Computed values

compound & symmetry & case & method & result & experiment \\
\hline
Y$_3$GaAlSb$_5$ & R3m, No. 160 & - & r2SCAN+SOC & calculated minimum vertical band gap 0.393 eV & - \\
GeBi$_4$Te$_7$ & P-3m1, No. 164 & (0001)-plane biaxial strain: -2% & DFT-HSE06 & calculated E$_g$ 1.08 eV & unstrained GeBi4Te7 (P-3m1): band gap 0.21 eV (electrical resistivity) \\
Ba$_5$Se$_4$Te & I4/m, No. 87 & - & DFT-r2SCAN & atomic volume 38.2 Å3/atom & - \\
ZnAl$_3$ & C2/m, No. 12 & - & PET-MAD-S 1.6 (machine-learned potential) & atomic volume 15.7 Å3/atom & - \\